Calculated properties

Q: What does r²SCAN+rVV10 give for a free-standing (111) film of 6 cation layers cut from monoclinic (P21/c) ZrO2 (bare, doped with 1 Sr for Zr and 1 O vacancy per 49 Å² cell, dopants in the outermost cation layer) (remark: not checked against measurements)?
A: The average change in bond vectors upon doping, cation layer 1 counted from the surface near the dopants is 0.47 Å, the average change in bond vectors upon doping, cation layer 2 counted from the surface near the dopants is 0.19 Å, the average change in bond vectors upon doping, cation layer 3 counted from the surface near the dopants is 0.06 Å, the average change in bond vectors upon doping, cation layer 4 counted from the surface near the dopants is 0.02 Å, the average change in bond vectors upon doping, cation layer 5 counted from the surface near the dopants is 0.01 Å and the average change in bond vectors upon doping, cation layer 6 counted from the surface near the dopants is 0.01 Å.